GGA-PBEsol gives Pd2CaAs2 [I4/mmm] a mean atomic volume of 18.6 Å³/atom.
GGA-PBEsol gives α-Ti [P63/mmc] (+2% uniaxial strain along [0001], other dimensions held) a calculated bandgap of 0.00 eV. In the lab, unstrained Ti (P63/mmc) shows a band gap of 0 eV (a metal, no gap).
GGA-PBEsol predicts that Mg5Cd3C4 [P-43m] has an E_f of 0.52 eV atom⁻¹.
PET-OMat-S+D3(BJ) (machine-learned potential) predicts that Al3As2Sb [I-4m2] (+2.25% biaxial strain in the (110) plane) has a directionally averaged lattice thermal conductivity κL at 300 K of 34.10 W/m·K, a lattice contribution to the thermal conductivity normal to the c axis at 300 K of 38.74 W/m·K and an average κL at 300 K (isotopically pure) of 34.52 W/m·K.
r²SCAN predicts that Ga3InSb4 [Amm2] has a crystallographic density Dx of 5.532 g cm⁻³, a ⟨dNN⟩ of 2.679 Å, a unit-cell parameter a of 4.413 Å, a lattice constant b of 8.835 Å, a unit-cell edge length c of 12.49 Å and an average Sb-site bond length (4 nearest neighbors) of 2.705 Å.
HSE06 gives BaSrCd4N4 [C2/m] (remark: doubtful: it includes the strain energy of another functional's geometry) an energy of mixing ΔE_mix (reference states: SrCd2N2 and BaCd2N2, both in space group P-3m1) of 9.487 meV/atom.
GGA-PBEsol predicts that AcK2SbS4 [P2/m] (remark: without LO-TO splitting) has an ω_max(Γ) of 258 cm-1.
r²SCAN+D3(BJ)-ATM predicts that Ga2CuAg [I4/mmm] has a ρ0λ within the basal plane of 6.894 10⁻¹⁶ Ω m² and a ρλ figure of merit for c-axis transport of 8.577 10⁻¹⁶ Ω m².